surface decomposition of HCHO* to HCO* + H* on the Si termination of TaSi2(10-12) by rev-vdW-DF2 (remark: not checked against measurements; the surface itself rearranges) → reaction energy for separately adsorbed reactants and products 0.39 eV
dissociation of adsorbed SiBr into adsorbed Br and Si on Mo(110) by RPBE//rev-vdW-DF2 (remark: not checked against measurements) → reaction energy for separately adsorbed reactants and products -0.66 eV
clean α-Al2O3(0001) surface, etch step *Al + *OH + HF(g) → *Al-F + H2O(g) (HF turning OH into H2O; once the site has reacted with 1 HF), 1.37 nm² supercell by RPBE//r²SCAN+rVV10 (remark: not checked against measurements; a surface atom is also pulled from its site) → energy change of reaction, separated reactants to products after desorption 0.67 eV, reaction energy with products still adsorbed, relative to the separated reactants 0.05 eV
(101) surface of α-cristobalite SiO2 with 4.9 Q³ silanols per nm², reaction O-GaMe2* + H → O-GaMe(CH2)* + H2 (hydrogen abstraction by a radical; following O-H* + GaMe3 → O-GaMe2* + CH4; the grafted Ga is bonded to one O and one OH of the surface), cell area 1.63 nm² by HSE06-D3(BJ)//r²SCAN+rVV10 (remark: not checked against measurements) → final-state energy with the by-product desorbed, referenced to the isolated reactants 0.03 eV, relative energy of the adsorbed product state before desorption (separated reactants = 0) -0.05 eV, desorption energy of the gas-phase product 0.08 eV
amorphous WO3 with 4.1 OH/nm² (model of the native oxide on W), reaction HfI4 → HfI3* + I*, surface cell area 1.46 nm² by optB88-vdW//r²SCAN+rVV10 (remark: not checked against measurements; one patch of a glass that a learned potential made) → ΔE_rxn (separated reactants → adsorbed products) -1.28 eV
the reaction MoO2(NH2)Br2* → MoO2Br2* + NH2* on Mo/N-terminated β-Mo2N(001) by optB88-vdW//rev-vdW-DF2 (remark: this method puts whole depositions too far uphill) → reaction energy for separately adsorbed reactants and products -0.65 eV
borophosphosilicate glass with three B and two P to 14 Si (modelled as Si28B6P4O75), reaction P-O + H2 → P-H + H-O of one molecule with one P-O bond, at one 1.57 Å bond picked for a low product, with the attacked P bonded to 4 O, and the leaving O to 1 P and 1 Si at an angle of 163° to the bond by r²SCAN on r²SCAN+rVV10 geometries (remark: the same calculation in r2SCAN+rVV10 missed its lab check on reaction energies; the glass is a bond-switching model) → ΔEr with respect to the isolated gas molecule and the empty glass host (exothermic if < 0) -0.12 eV
F–P bond scission of PF* to F* + P* over the Al/Rh termination of RhAl(110) by rev-vdW-DF2 (remark: not checked against measurements) → reaction energy for separately adsorbed reactants and products -0.07 eV